First-principles data

K3P (space group P63/mmc) | DFT-PBE | volume 36 Å³/atom
FeNbN2 (space group P63/mmc) | DFT-r2SCAN | density 7.20 g/cm³ | energy above competing phases 109 meV/atom | cohesive energy 5.82 eV/atom | states at Fermi level 0.23 per eV per atom